1. PS₂Se₃Y₆ [#12]: DFT-r2SCAN a-axis lattice constant 6.909 Å, unit cell dimension b 11.97 Å, c lattice constant 7.027 Å
2. rhombohedral bismuth ferrite [#161], Pt atom occupying a Bi lattice site, 1 in 8: DFT-r2SCAN a-axis lattice constant 5.531 Å, c lattice constant 13.86 Å, ⟨dNN⟩ (dopant site, 6-fold coordination) 2.159 Å
3. MnGeN2 [Pna21], Sb substituting for Ge, 1 in 8: DFT-r2SCAN a-axis lattice constant 5.468 Å, unit cell dimension b 6.666 Å, c lattice constant 5.325 Å, ⟨dNN⟩ (dopant site, 4-fold coordination) 2.098 Å, atomic volume change ΔΩ/Ω0 2.487 %
4. BiIn₂Te [#63]: DFT-r2SCAN a-axis lattice constant 4.674 Å, unit cell dimension b 18.29 Å, c lattice constant 6.221 Å, density 7.071 g/cm³, average nearest-neighbor distance 2.976 Å, minimum interatomic distance 2.913 Å